Calculated properties

crystal	symmetry	system	method	result
tetragonal Al1 Mo1 Rh2 (1 1 0)	#123	7.9 Å film	HSE06	work function 4.66 eV
rhombohedral Cu3 Mg2 Ni1	#166	-	HSE06	density of states within about 0.4 eV of the Fermi level 0.276 states/eV per atom